Computed values

## hexagonal MoTe2
LDA results
hole effective mass mh* harmonically averaged over directions: 1.505 m_0

## triclinic ordered In0.375Ga0.125Al0.5N (P1, #1)
PBE results
crystal density: 5.200 g/cm3
average nearest-neighbor distance: 1.960 Å
lattice parameter along the a axis: 6.255 Å
unit-cell parameter b: 6.323 Å
unit cell dimension c: 6.597 Å
avg. distance from Ga to its 4 NNs: 2.001 Å

## trigonal InN3Sc2 (P-3m1, #164), (10-10) slab, 8.4 Å film
PBEsol results
average nearest-neighbor distance: 2.078 Å
extent of the slab's atomic coordinates along the surface normal: 7.233 Å
smallest interatomic separation: 1.987 Å

## tetragonal Pd2Sb2Y (P4/nmm, #129), (100) slab, 8.9 Å film
PBEsol results
WF: 4.14 eV

## AlB2-type B2Y, point defect Hf_Y, 1 in 8
SCAN results
DOS near EF (about ±0.4 eV): 0.272 states/eV per atom

## rhombohedral Al2NP (R-3m, #166), point defect C_N, 1 in 7
r2SCAN results
remark: doubtful: it includes the strain energy of another functional's geometry
substitution energy E_sub: 0.71 eV

## trigonal ordered In0.75Ga0.25Se0.75S0.25 (P3m1, #156), point defect V_Ga (q = 0), 32-atom cell
PBE+D3(BJ) results
mean outward displacement of first-shell atoms from the defect site: -0.549 Å
greatest distance moved by any host atom: 1.185 Å

## orthorhombic NiSi2Ti (Pmn21, #31), (100) slab, 3.8 Å film
RPBE results
remark: doubtful: it includes the strain energy of another functional's geometry
surface energy per unit area: 1.21 J/m^2

## orthorhombic Al2BiGa2Sb3 (Pmm2, #25)
PBE+D3(BJ) results
remark: doubtful: it includes the strain energy of another functional's geometry
ΔE_mix vs. Pmm2 Ga4Sb3Bi and Pmm2 Al4Sb3Bi: 3.717 meV/atom

## Ag4WO4 (I4/mmm), (001) surface, 7.3 Å film
PBE results
ionization potential (IP): 5.05 eV

## monoclinic ordered MoSSe0.5Te0.5 (Cm, #8)
PET-OMat-S+D3(BJ) (machine-learned potential) results
B0: 61 GPa

## tetragonal CN2Ti2Zr (I4mm, #107), point defect N_C (q = 0), 30-atom cell, from the pure elements
PBEsol results
energy of formation: -1.89 eV